[GGA-PBE] WC-type NbN(11-20), 11.8 Å thick film: N(E) within ~0.2 eV of EF = 0.426 states/eV per atom
[GGA-PBE] CeFeNiSi(001) (space group Cmcm), 8.0 Å thick film (remark: doubtful): N(E) within ~0.2 eV of EF = 1.459 states/eV per atom, spin polarization ratio near the Fermi energy = -41.58 %, largest atomic spin magnetic moment = 1.206 Bohr magnetons
[r²SCAN] Ta2VC3(001) (space group Immm), 9.3 Å thick film: N(E) within ~0.2 eV of EF = 0.479 states/eV per atom
[GGA-PBE] CoAl(10-10) (space group R-3m), 6.2 Å thick film: N(E) within ~0.2 eV of EF = 0.959 states/eV per atom, spin polarization ratio near the Fermi energy = -32.13 %, largest atomic spin magnetic moment = 1.044 Bohr magnetons
[DFT-LDA] Na2Au3 (space group Immm): N(E) within ~0.2 eV of EF = 0.235 states/eV per atom
[DFT-LDA] PdAu2 (space group Cmcm): N(E) within ~0.2 eV of EF = 0.317 states/eV per atom
[GGA-PBEsol] ReTe2(001) (space group Pa-3), 6.5 Å thick film: N(E) within ~0.2 eV of EF = 0.552 states/eV per atom
[GGA-PBEsol] TiNbGe2(010) (space group Cmmm), 4.7 Å thick film: N(E) within ~0.2 eV of EF = 0.708 states/eV per atom